* wurtzite AlN with Er on 41.7% of the cation sites, stress-free, one quasi-random Al28Er20N48 cell: HSE06 (remark: not checked against measurements) a 3.405 angstrom, unit-cell parameter c 5.197 angstrom